Computed values

r2SCAN gives ScZn2Al (space group Ama2, orthorhombic) a R(450 nm) of 56 %, a R(550 nm) of 58 %, a R(633 nm) of 60 % and a R(650 nm) of 60 %.

r2SCAN predicts that Au8Zn2Ga (space group C2/m, monoclinic) has a R(450 nm) of 62 %, a R(550 nm) of 70 %, a R(633 nm) of 74 % and a R(650 nm) of 75 %.

r2SCAN gives BaNi2P4 (space group Fddd, orthorhombic) a R(450 nm) of 41 %, a R(550 nm) of 43 %, a R(633 nm) of 42 % and a R(650 nm) of 42 %.

r2SCAN gives YMgSi3 (space group Cmcm, orthorhombic) a R(450 nm) of 48 %, a R(550 nm) of 56 %, a R(633 nm) of 61 % and a R(650 nm) of 62 %.